Simulation summary

HSE06 run on NiCdC2O6 [R-3], substitutional Li on the Ni site (LiNi), substituted fraction x = 1/7 (remark: doubtful: the k-mesh, or the interpolation on it, may be too coarse) finished: computed largest energy gap near the Fermi level = 4.779 eV
PET-OMAD-S (machine-learned potential) run on RhKSe2 [R3m] finished: cell volume per atom = 22.3 A^3/atom
r²SCAN+rVV10 run on Ge2Bi2S2Te3 [R3m], substitutional P on the S site (PS) (next to 3 Bi), substituted fraction x = 1/8 finished: computed largest energy gap near the Fermi level = 0.581 eV, computed energy of the lowest unoccupied state relative to the highest occupied state = 0.000 eV
PBEsol+D3 run on Al5Ga3As7Sb [Cm], substitutional Hg on the Ga site (HgGa) (site 2 of 3), substituted fraction x = 1/6 (remark: doubtful: it includes the strain energy of another functional's geometry) finished: ΔE_sub = 1.27 eV
HISS+SOC run on PdIrGe2 [Pmn21], (100)-oriented surface, 7.3-Å-thick slab finished: vacuum work function = 4.77 eV
r2SCAN run on MnYbSb2 [P4/nmm], substitutional Mo on the Mn site (MoMn), substituted fraction x = 1/8 finished: unit cell dimension a = 4.300 Å, length of lattice vector c = 10.62 Å, doped-site bond distance d_avg, averaged over the 12 nearest neighbours = 3.101 Å, ΔV/V (per-atom volumes) = -0.770 %
HISS run on CrTa8 [I4/mmm], (110)-oriented surface, 20.6-Å-thick slab finished: DOS within ~0.2 eV of EF = 0.902 states/eV per atom
HSE06 run on ZrS2Br2, neutral missing S atom (VS) (site 2 of 2) in a sheet, 30-atom simulation cell (remark: doubtful) finished: E_vac − E_CBM = 4.26 eV
HSE06 run on ScSe (scandium monoselenide) [P-6m2], substitutional Br on the Se site (BrSe), substituted fraction x = 1/18 finished: DOS within ~0.4 eV of EF = 0.857 states/eV per atom
r2SCAN run on Y2CaTe3 [P-3m1], (11-20)-oriented surface, 10.9-Å-thick slab finished: vacuum work function = 2.78 eV
MVS run on Ru2LaSrGe2 [P4mm] finished: DOS within ~0.4 eV of EF = 0.613 states/eV per atom
r2SCAN run on Zr2WTi2C5 [R-3m], Si substituting for C (next to 6 Ti), 1 in 20 finished: DOS within ~0.4 eV of EF = 0.241 states/eV per atom
r²SCAN+rVV10 run on Zn2CdMg3O6 [Pmm2], substitutional Al on the Zn site (AlZn) (site 1 of 2), substituted fraction x = 1/8 (remark: doubtful: it includes the strain energy of another functional's geometry) finished: ΔE_sub = -3.33 eV
HSE06 run on Al3Rh2Mn [P4/mmm], (110)-oriented surface, 8.3-Å-thick slab (remark: doubtful: it includes the strain energy of another functional's geometry) finished: surface formation energy = 1.70 J/m^2
r2SCAN run on TiMg2SiN4 [Pmn21], neutral missing Si atom (VSi), 32-atom simulation cell finished: computed largest energy gap near the Fermi level = 1.894 eV, computed energy of the lowest unoccupied state relative to the highest occupied state = 0.000 eV
PBEsol run on Cr2SrKRbO8 [R3m] finished: E_f = -2.24 eV per atom
LDA run on AgSbO3 (silver antimonate) [C2/m], substitutional Bi on the Sb site (BiSb), substituted fraction x = 1/6 (remark: doubtful: it includes the strain energy of another functional's geometry) finished: ΔE_sub = 2.16 eV
r2SCAN run on Pd2AsTe [P21/c], (010)-oriented surface, 9.7-Å-thick slab finished: mean nearest-neighbour distance = 2.515 Å, separation of the film's two opposite outermost atomic planes = 8.768 Å, shortest nearest-neighbor distance = 2.419 Å
r²SCAN+D3(BJ)+SOC run on InAu5 [P2/m], (110)-oriented surface, 11.4-Å-thick slab (remark: doubtful: it includes the strain energy of another functional's geometry) finished: surface formation energy = 1.08 J/m^2
PET-OMAD-S (machine-learned potential) run on Sc5AuAl4 [P4/mmm] (remark: without LO-TO splitting) finished: highest optical phonon frequency at Γ = 288 cm⁻¹
r²SCAN+SOC run on AlGa2Au3 [Pmmn], (001)-oriented surface, 15.7-Å-thick slab (remark: doubtful: it includes the strain energy of another functional's geometry) finished: surface formation energy = 0.80 J/m^2
PBEsol run on Al5Co4Ir [Cmmm], neutral Co-on-Al antisite (CoAl) (next to 6 Al, 6 Co and 2 Ir), 40-atom simulation cell finished: average outward relaxation of the first-neighbor shell around the defect = -0.016 Å, maximum atomic displacement in the host lattice = 0.038 Å
vdW-DF3-opt2 run on CoMn5 [P-62m], (10-10)-oriented surface, 14.7-Å-thick slab (remark: doubtful: it includes the strain energy of another functional's geometry) finished: surface formation energy = 3.64 J/m^2
HSE06 run on SrSc2O4 (strontium scandate) [Cmcm], substitutional Y on the Sr site (YSr), substituted fraction x = 1/6 finished: ΔE_sub = -0.25 eV